First-principles data

Sc2CdN (P63/mmc, #194) by DFT-r2SCAN → mean atomic volume 17.0 Å^3/atom
Ag8In7TcTe8Se8 (C2, #5), (021) facet by DFT-r2SCAN → E_surf 0.29 J/m^2
Hg2CdZnS4 (I-42m) by a search for surface states (r2SCAN+rVV10) → theoretical band gap narrowing due to unoccupied surface states 0.00 eV, theoretical intrusion of filled surface bands into the bulk gap 0.00 eV, theoretical total in-gap energy width of surface states 0.00 eV
SrIn2Bi2 (P63/mmc, #194) by DFT-r2SCAN → heat of formation -0.50 eV atom⁻¹
Ta5NbC4 (C2/m) by DFT-r2SCAN → heat of formation -0.62 eV atom⁻¹
Co3Ga (P63/mmc, #194), Pt at infinite dilution by DFT-r2SCAN → E_sol(Pt) -0.69 eV, Pt solution enthalpy at saturation 0.44 eV, Pt-induced volume change per dopant atom 3.3 Å3
β-gallium sesquioxide, interstitial lithium (Li_i) by the study of a defect (r2SCAN, against HSE06's band edges) → defect formation energy for a midgap Fermi level, minimized over the allowed atomic chemical potentials 0.61 eV, ΔEf of the interstitial (EF at mid-gap, μ of the pure element) -1.73 eV
SrNi2Ge (P63/mmc, #194), (10-13) facet, spin-unpolarized by DFT-r2SCAN → E_surf 1.19 J/m^2
Ag3Cu3P2S8 (P1, #1), platinum substituting for silver (PtAg) by the study of a defect (r2SCAN, against HSE06's band edges) → defect formation energy for a midgap Fermi level, minimized over the allowed atomic chemical potentials 1.86 eV
RbInTe2 (I4/mcm, #140) by DD-RSH-CAM with spin-orbit coupling → theoretical band gap 2.01 eV
NaAg7Al8S16 (I-4, #82), spin-unpolarized by DFT-r2SCAN → density ρ 3.66 g/cm^3, cohesive energy 4.00 eV atom⁻¹
BaMg8Zn4 (I4/mmm) by DFT-r2SCAN → modulus of rigidity 29 GPa, Young's modulus 72 GPa
V47WN24 (Cm, #8), (11-1) facet by DFT-r2SCAN → E_surf 2.83 J/m^2
Mg5Ni9P7 (P-6, #174) by DFT-r2SCAN → density ρ 5.36 g/cm^3, ΔE vs. competing phases 3 meV/atom, cohesive energy 4.17 eV atom⁻¹, DOS at the Fermi level 0.48 per eV per atom
ZnMoN2 (P63mc, #186), face: (0 0 1) by r2SCAN, with faces that a learned potential relaxed and DFT didn't → formation energy of a 5 nm nanoparticle from MLIP-relaxed slabs (no DFT relaxation) -0.224 eV atom⁻¹
Bi7AlGe6O24 (R3, #146) by r2SCANh → net spin moment 0.00 μB per atom
AgZn2AlSe4 (I-42m, #121), (102) facet by DFT-r2SCAN → E_surf 0.43 J/m^2
Hf4PdAg (P4/mmm, #123), (001) facet by DFT-r2SCAN → work function 4.21 eV
ScSbSe3 (P21/m, #11) by r2SCAN+rVV10 → density ρ 4.99 g/cm^3, ΔE vs. competing phases 46 meV/atom, cohesive energy 4.11 eV atom⁻¹
PrMg5 (P6/mmm, #191) by DFT-r2SCAN (remark: 4f moments left out) → net spin moment 0.00 μB per atom
Y3Pt2In3 (P-62m, #189) by DFT-r2SCAN → density ρ 8.92 g/cm^3, ΔE vs. competing phases 20 meV/atom, cohesive energy 4.87 eV atom⁻¹, DOS at the Fermi level 0.55 per eV per atom
La4SnBi2 (I-42d, #122) by r2SCAN+rVV10 → mean atomic volume 34.0 Å^3/atom
Sb3AsS6 (Pmc21, #26) by DFT-r2SCAN → bulk elastic modulus 20 GPa
cristobalite-type phosphoryl nitride (I212121, #24) by G₀W₀@r2SCAN, before the exciton → one-shot GW bandgap before subtracting the exciton binding energy 8.06 eV
ZnBeSi2N4 (Pc, #7), (110) facet by r2SCAN+rVV10 (remark: may be polar) → E_surf 2.43 J/m^2
Ca2Sn3O8 (R-3m, #166) by r2SCAN+rVV10 → bulk elastic modulus 125 GPa
CuPdSe2 (C2/m, #12) by r2SCAN+rVV10 → modulus of rigidity 24 GPa, Young's modulus 64 GPa
MgTiN2 (Pnma, #62), neutral nitrogen-site vacancy (VN), nitrogen-rich environment by DFT-r2SCAN → ΔEf 3.13 eV
Y2GeAs (Cmcm, #63) by DFT-r2SCAN → bulk elastic modulus 81 GPa
Ge12Sb14OTe32 (P1), no spin by r2SCAN+rVV10 → heat of formation -0.06 eV atom⁻¹
ZrTe3 (P21/m) by r2SCAN+rVV10 → heat of formation -0.83 eV atom⁻¹
Sc7Al24SbN32 (Cmm2, #35) by r2SCANh → theoretical band gap 0.97 eV